- Pt3NiGeSi3 (space group Pm), +1% uniaxial strain along [001]: r2SCAN meta-GGA longest distance from Ge to its first shell of neighbours 2.662 Å, mean transverse strain -0.322 %
- rutile TiO2: DFT (PBE) (remark: doubtful) mean electron mass 0.87 electron masses [measured: TiO2 (anatase, I41/amd): electron mass 1 m_e (single crystal)]